DFT results

At the optB88-vdW//rev-vdW-DF2 level, the reaction Zr(CH3CH(CH2)CH3)I3* → Zr(CH3C(CH2)CH3)I3* + H* on Al-terminated D023-ZrAl3(110) (remark: this method puts whole depositions too far uphill) shows a ΔEr (each adsorbed species calculated separately) of 0.03 eV.
According to LDA on r2SCAN+rVV10 geometries, a shorted Hf0.5Zr0.5O2-based FeCAP (Pca21 phase, (111) orientation) with Ir(111) electrodes (6 cation planes thick, ordered alloy, fcc Ir strained to fit the film, abrupt single-domain model, polarization counted from cubic fluorite, with 1/2 O added for each outermost cation at its top interface, polarized away from the top interface) (remark: the same calculation in HSE06 missed its lab check) has an n-type SBH (polarization away from the interface) of 2.46 eV, an n-type SBH (polarization into the interface) of 1.93 eV, a Φp (P pointing away from the interface) of 1.48 eV and a p-type SBH (polarization into the interface) of 2.01 eV.
At the DD-r2SCAN level, a nearest-neighbor Li(Zn)–Li(Zn) pair in wurtzite zinc monoxide (in its lowest form at each charge) (remark: not checked against measurements) shows a relaxation volume (charge state -1, electron reservoir at the VBM) of -3.1 Å^3, a ΔV_rel (q = -1, EF = EC) of -5.6 Å^3, a dΔE_f/dε for (001) in-plane biaxial strain (positive in tension), q = -1, εF = 0 at the VBM of 37 meV/%, a strain sensitivity of the defect formation energy under [100] uniaxial tensile stress, signed minimum over orientations (q = -1, Fermi level at VBM) of 9 meV/% and a maximum strain derivative of the defect formation energy over orientations, uniaxial tension along [100], charge state -1, Fermi level at the VBM of 13 meV/%.
At the rev-vdW-DF2 level, the band of the C-C stretch of CH bonded to two C (mixed with the bend of CH bonded to two C; the 2nd highest in wavenumber of 3 such; one mode per cell) at the reacting site after the step Si-H* + CoCp2 → Si-C5H5* + CoH(C5H5) on H/Si(100)-(2×1) at 1 ML coverage (one H on each dimerized Si) (1.2 nm² cell) (remark: not checked against measurements; the product may have lower forms) shows an infrared intensity I⊥ (per cell, field perpendicular to the surface plane) of 1.1 km/mol.
At the ωB97X-D3(BJ) level, the reactant complex of the gas-phase ligand exchange Ru(acac)2(CO)2 + Al(CH3)2Cl → Ru(acac)Cl(CO)2 + Al(acac)(CH3)2 (singlet; acac: acetylacetonate) shows a distance between the Ru and O atoms whose bond is broken in the reaction of 2.07 angstrom, a MBO of the Ru–O bond that breaks in the reaction of 0.69, a distance between the Al and Cl atoms whose bond is broken in the reaction of 2.18 angstrom, a MBO of the Al–Cl bond that breaks in the reaction of 0.96, a Ru-Cl bond distance (bond that forms during the reaction) of 4.65 angstrom and a Mayer bond index of the Ru-Cl bond that the reaction creates of 0.00.
At the HSE06 hybrid DFT level, a nearest-neighbor Si(Hf)–N(i) pair in monoclinic hafnium(IV) oxide (space group P21/c, no. 14) (charge +2, spin 1/2, about C1 symmetry, nucleus: O with 3 Hf at 2.05 to 2.13 Å, 2.51 Å from the atom with the most spin) shows a ¹⁷O principal hyperfine coupling constant (smallest in magnitude) of -2.86 MHz, an intermediate-magnitude principal value of the ¹⁷O hyperfine tensor of -3.07 MHz, a ¹⁷O A-tensor eigenvalue of largest magnitude of -9.22 MHz and a core contribution to the ¹⁷O Fermi contact term of 1.31 MHz.
At the r2SCAN+rVV10 level, single Nb atom on suspended single-layer 1H-MoSe2 with one V_Se in the top face (where it lands from below) shows a net Bader charge of Nb of 0.98 e, a Hirshfeld magnetic moment of Nb of 2.68 μB, a total magnetic moment of 5 μB, a shortest Nb–Se interatomic distance of 2.51 angstrom and a shortest Nb–Mo interatomic distance of 3.05 angstrom.
At the r2SCAN + T-matrix and Boltzmann transport level, In(C) in 3C-carborundum (space group F-43m, no. 216) (charge +1, 2 unpaired electrons, no free-carrier scattering, 1e20 defects/cm³) (remark: this method missed its lab check on dopants that give free carriers; leaves out scattering by the defect's spin or reorientation; rough, as its electronic state depends on the k-points) shows a mean rate of pure mass-difference scattering of phonons by defects at 2 THz of 1.1 ns⁻¹, a mean rate of pure mass-difference scattering of phonons by defects at 3 THz of 9.2 ns⁻¹, a mean rate of pure mass-difference scattering of phonons by defects at 4 THz of 68 ns⁻¹, a mean rate of pure mass-difference scattering of phonons by defects at 6 THz of 320 ns⁻¹, a mean rate of pure mass-difference scattering of phonons by defects at 8 THz of 84 ns⁻¹ and a mean rate of pure mass-difference scattering of phonons by defects at 12 THz of 73 ns⁻¹.
According to r2SCAN+rVV10, initially bare amorphous InGaZnO4, after adsorbing 6.0 HCl per nm² (1.16 nm² cell) (remark: a rebuilt layer, which a real surface needn't reach; one patch of a glass that a learned potential made) has a ΔV_vac relative to the unmodified surface, referenced to the bulk-like potential in the slab interior of 0.38 eV.
According to r2SCAN meta-GGA, Mg at the Ru(0001)/TiN(111) coincidence interface with Ti-terminated TiN (one solute atom per 1.01 nm², matched at 16:13 surface cells, rotated by 13.9°, TiN strained by 0.3% and 0.3%) (remark: not checked against measurements; an idealized interface, with no sites tried inside the TiN) has a segregation energy at the most stable site, relative to a substitutional site in bulk Ru (negative = favorable segregation) of -0.34 eV.
According to optB88-vdW//rev-vdW-DF2, Al(CH3CH(CH2)CH3)3* + CuCl* → Al(CH3CH(CH2)CH3)3Cl* + Cu* on Al/Cu-terminated η2-CuAl(001), axes b < c < a (remark: this method puts whole depositions too far uphill; a pose with a barely broken bond is lower) has a ΔEr (each adsorbed species calculated separately) of 0.21 eV.
According to PBE0-D3(BJ)//ωB97X-D3(BJ), the gas-phase reaction MoCl5 + SiH3OH → Mo(OSiH3)Cl4 + HCl (second reactant: a molecular model of a lone silanol, in its smallest model; surface modeled: silica) (remark: not checked against measurements) has a 298 K reaction enthalpy of -32.7 kJ/mol.